Compound & Space group & System & Method & Volume per atom [A^3/atom] \\
\hline
LaZn2Si2N & P4/mmm & - & PBEsol & 16.1 \\
SnZn$_{6}$S$_{7}$ & R3m & - & r2SCAN & 21.0 \\
Ru$_{2}$Ir$_{9}$Co & P4/mmm & under 3 GPa pressure & PBEsol & 13.5 \\
Pt$_{3}$Al & Cmmm & - & PBEsol & 14.7 \\
C$_{3}$Se$_{2}$ & Cmce & - & rev-vdW-DF2 & 22.3 \\
BaAu$_{2}$O$_{2}$ & I4$_{1}$/amd & - & MACE-MPA-0 (machine-learned potential) & 19.3 \\
Ga$_{7}$P$_{2}$Bi$_{2}$Sb$_{3}$ & R3m & - & optPBE-vdW & 28.6 \\
Si4CSn2Ge & P1 & - & PBEsol & 19.6 \\